When substitutional Ba (BaC) in cubic diamond (carbon) (q = -2) is calculated with DFT-HSE06 (remark: from a small supercell, whose images affect the defect strongly), the nearest-neighbor Ba–C distance (4 C atoms) is 2.08 Å and the spring constant along the Ba–C axis for each of the 4 nearest C atoms is 21.1 eV/Å².